First-principles data

r2SCAN+U run on CsFeCl3F [Pmma, #51] finished: E_f = -1.82 eV/atom
r²SCAN run on La2CeO5 [R-3m, #166] finished: E_f = -3.69 eV/atom
r2SCANh run on Ba2TiSnO6 [Fm-3m] finished: E_f = -2.95 eV/atom
r2SCAN+rVV10 run on Cd(OH)2·3H2O [C2, #5] finished: E_f = -1.07 eV/atom
PBE run on yttrium chloride (YCl3) [C2/m, #12] finished: E_f = -2.36 eV/atom [experimental value: formation enthalpy -1000 kJ/mol (single crystal, 298 K)]
r2SCAN+D4 run on zinc iodate (Zn(IO3)2) [P21, #4] finished: E_f = -0.67 eV/atom
r2SCAN+rVV10 run on cesium tetrachloropalladate(II) (Cs2PdCl4) [Cmce, #64] finished: E_f = -1.71 eV/atom
PBE run on CoIn2 [Fddd, #70], spin-unpolarized finished: E_f = 0.03 eV/atom
r²SCAN run on ThCr2Si2-type SrCo2P2 [I4/mmm] finished: E_f = -0.84 eV/atom
r2SCAN+rVV10 run on NaMg3InTe5 [C2221, #20] finished: E_f = -0.88 eV/atom
r2SCAN+U run on NiFe2SiO6 [R3, #146] finished: E_f = -1.94 eV/atom
r2SCAN+U run on K2CoI2Br2 [P-4, #81] finished: E_f = -1.27 eV/atom
r²SCAN run on Ra2ZnSi2O7 [P-421m] finished: E_f = -2.93 eV/atom
r²SCAN run on CsNaCuSe3 [P-62m] finished: E_f = -0.64 eV/atom
r2SCAN+rVV10 run on ordered Cs0.75Rb0.25Te [Pm, #6] finished: E_f = -1.08 eV/atom
r²SCAN run on Li2CuN [P6/mmm, #191] finished: E_f = -0.33 eV/atom